- orthorhombic GeSe, sheet, 1-layer: rev-vdW-DF2 mean distance to the nearest neighbour 2.545 Å, height between the outermost atoms 2.577 Å, lattice constant a 3.958 Å, lattice constant b 4.260 Å